[B3LYP-D4/C-PCM with 12 explicit outer waters] aqueous [Cr(NH3)6]³⁺, octahedral, quartet: mean chromium–ammonia bond length = 2.087 angstrom, number of H-bonds donated by the solute to the outer waters = 12, H-bond count with outer waters (solute as acceptor) = 0.00